formula & symmetry & case & theory & remark & result \\
\hline
Hf$_{0.5}$Zr$_{0.5}$O$_{2}$ (polar orthorhombic, No. 29) doped with Si and Ce on 3.12% and 3.12% of the cation sites respectively & - & stress-free cell, one SQS of composition Hf$_{15}$Zr$_{15}$SiCeO$_{64}$, uniform +P to -P reversal, polar ↔ spacer layers & HSE06 on r²SCAN+rVV10 geometries & not checked against measurements; may be too low, as this method's own top may lie elsewhere; another path to the same state is lower & ferroelectric switching barrier 34.9 meV per formula unit \\
SiO$_{2}$ layer on Si$_{0.5}$Ge$_{0.5}$(001) strained to match silicon in-plane & - & Si dangling bond (backed by two Si and one Ge, a centre of the Pb family) near the interface, 0.9 Å into the Si0.5Ge0.5 from interface 1, total charge 0, reaction: Si• + HCl → Si-Cl + H & HSE & one path at one site in one model; the released atom ends up bonded, not free; not checked against measurements & relative energy of the initial state (zero: separated neutral dangling bond and HCl gas molecule) 0.58 eV \\
adsorbate-free buckled-dimer Si(100)-p(2×2) surface & - & one impact of a neutral 50 eV Ne atom, normal impact on a slab at 0 K, aimed 0.1 Å away from the topmost Si, with a top Si atom 0.10 Å off the incident axis and another Si, 1.4 Å deep, 1.82 Å off it & r²SCAN molecular dynamics & the pseudopotentials make the closest collision's repulsion too low; one trajectory, not a mean & distance of closest approach between the projectile and any Si atom 0.98 Å; energy of the most energetic Si recoil in the target 43.48 eV \\
monoclinic ZrO2 & P21/c & Sb on Zr's site, net spin 1 μB at charge 0 and 0 μB at charge -1 & HISS & one charge is never the lowest (negative U); such barriers missed their lab check, and real ones can be far lower & classical barrier for electron capture at charge state 0 (configuration-coordinate diagram) 0.44 eV; Marcus-theory energy barrier to electron capture, initial charge 0 0.42 eV \\
first intermediate in the aqueous cleavage of the Ge-Ge bond of GeH(GeH3)(OH)-GeH3 (a cluster model of germanium) by NH2O⁻ & - & 3 further explicit waters, etchant at 1 mol/L, associative path; at this point: adduct & B3LYP-D4/C-PCM & - & Ge–Ge_LG distance (LG: leaving group) 2.445 Å \\
B substituting for the Si of a Si dangling bond back-bonded to two N and one O, near the Si$_{2}$N$_{2}$O/Si(001) interface & - & depth in a-Si$_{2}$N$_{2}$O = 3.5 Å, relative to interface 1 & HSE & one site in one model; shallow levels aren't counted & defect charge stable across the Si bandgap 0.00 e \\
gas-phase dissociation PtCp2⁻ (rearranged) → PtCp + Cp⁻ & - & - & ωB97M-V//ωB97X-D3(BJ) & not checked against measurements & dissociation energy D_0 2.80 eV \\
PH$_{3}$/Ru(10$\bar{1}$0), clean surface & - & adsorbed as the whole molecule, 1.09 per square nanometre & RPBE & at best metastable, as a reacted form is lower in r2SCAN+rVV10 & minimum P-Ru distance between adsorbate P and surface Ru 2.31 Å \\
dissociative attachment of a free electron to CrF$_{5}$ (gas phase, products CrF$_{4}$⁻ and F) & - & - & CCSD(T)//ωB97X-D3(BJ) & not checked against measurements; a large triples correction & thermodynamic energy threshold E$_{thr}$ at 0 K -2.08 eV \\
amorphous In-Ga-Zn oxide (In:Ga:Zn = 4:1:1) & - & Zn atom (bonded to 4 O; 3.07 Å from the defect) at an O vacancy with one H 2.6 Å away (charge -1; as H on metal; the missing O was bonded to 3 In and 1 Zn; the metals nearest to the vacant site are Ga at 1.7 Å, In at 1.7 Å, In at 2.5 Å, In at 2.9 Å and Zn at 3.2 Å) & r²SCAN & such values missed their lab check; a learned potential made the glass; metals trap two of the electrons, and in HSE06 such forms are almost never as stable as charge +1 & C_Q(⁶⁷Zn) -13.6 MHz; quadrupole asymmetry parameter η 0.58 \\
wurtzite ZnO with Ga on 12.5% of the cation sites and compensating vacancies on 6.25% of the cation sites & - & stress-free, one quasi-random Zn39Ga6O48 cell, single domain & r²SCAN+rVV10 & not checked against measurements & elastic stiffness constant C$_{11}$ 182 GPa; elastic stiffness constant C$_{12}$ 111 GPa; elastic stiffness constant C$_{13}$ 93 GPa; elastic stiffness constant C$_{33}$ 175 GPa; elastic stiffness constant C$_{44}$ 36 GPa \\
Ge(111) with a monolayer of H (one on each outermost Ge atom) & - & etch step (*Ge)GeH2(OH) + HCl(g) → *GeH + GeH2Cl(OH)(g) (HCl breaking the last Ge-Ge back bond), cell area 1.25 nm² & r²SCAN+rVV10 & not checked against measurements & pre-reaction adsorption energy (negative = favorable) -0.41 eV; energy of the separated products relative to the separated reactants -0.19 eV; final-state energy relative to the separated reactants (products still adsorbed) -0.43 eV; desorption energy E$_{des}$ of the volatile product 0.25 eV \\
H-terminated diamond(111) (one H per surface C atom) & - & band of the C-H stretch of CH bonded to three C (16 modes per cell), 0.9 nm² surface cell & r²SCAN+rVV10 & not checked against measurements & infrared intensity per cell for polarization perpendicular to the surface 240 km/mol \\
4H-SiC & - & complex formed by Cl substituting for C and vanadium substituting for Si, on the quasi-cubic site of C and the quasi-cubic site of Si, net spin 3 μB at charge +1 and 2 μB at charge 0 & DD-r²SCAN & the spin is unsure & total mass-weighted distortion ΔQ (+1/0) 1.05 amu^½ Å; largest shift in atomic position between the relaxed +1 and 0 charge states 0.13 Å \\
SiHCl$_{3}$(ads) → SiCl$_{3}$(ads) + H(ads) on WSi$_{2}$(112) (tetragonal, Si termination, Cl precoverage 8.0 nm⁻²) & - & supercell area of 1.24 nm² & rev-vdW-DF2 & this method missed its lab check on clean surfaces' barriers; the surface itself rearranges; counts from the reactant's rearranged layer; the top may be too high, as its layer is in a higher form than the reactant's; may include a further rebuilding of the surface & transition-state energy relative to the gas-phase reactant 2.55 eV \\
SiMe3(NMe2) adsorbed on GaAs(100)-(2×2), ending in As dimers with one H each & - & adsorbed as the whole molecule, 0.78 per square nanometre & RPBE-D3//r²SCAN+rVV10 & not checked against measurements; at best metastable, as a reacted form is lower in r2SCAN+rVV10 & adsorption energy E$_{ads}$ (negative = exothermic) -0.62 eV \\